First-principles data

Within HSE06 hybrid DFT, a substitutional In dopant in diamond (C) (charge 0, spin 1/2, about C3v symmetry, nucleus: In with 12 C at 1.89 to 2.61 Å, part of the defect, 1.95 Å from the atom with the most spin) (remark: the isotropic part lacks core polarization) is found to have an isotropic ¹¹⁵In hyperfine coupling a of -364 MHz and an axial ¹¹⁵In hyperfine coupling b (A∥ = a + 2b) of 151 MHz.
w-GaN:Fe with Fe at 16.7% of cation sites (fully relaxed, single Ga40Fe8N48 SQS) was studied in r2SCAN+rVV10 (remark: an electronic state is unsure), where its mean Bader charge of Ga equals 1.67 e, its mean Bader charge of Fe equals 1.55 e and its mean Bader charge of N equals -1.65 e.
Within HSE06 on r2SCAN geometries, an O atom (bonded to 2 In and 1 Zn; 3.25 Å from the defect) at an O vacancy holding two H (charge 0; as two H on metals; the missing O was bonded to 3 In and 1 Zn; nearest metals In at 1.7 Å, Zn at 2.3 Å, In at 2.4 Å, In at 2.7 Å and In at 3.6 Å) in a-InZnO (In:Zn = 1:3) (remark: such values missed their lab check; a learned potential made the glass) is found to have a quadrupole coupling C_Q of ¹⁷O of 5.09 MHz.
A C atom (in C5H2F6O2; bonded to H and 2 C) of reacted hexafluoroacetylacetone (enol) (inserted into a surface Si-Si bond) on NH2/H-terminated Si(100)-(2×1) (one of each per dimer, all NH2 on the same side of the dimer row) (0.85 nm⁻² coverage) was studied in HSE06 ΔSCF on r2SCAN+rVV10 geometries (remark: not checked against measurements; other products may be lower), where its core-level C 1s binding-energy shift (relative to C bonded to H and 2 C in gaseous Hhfac) equals -2.63 eV.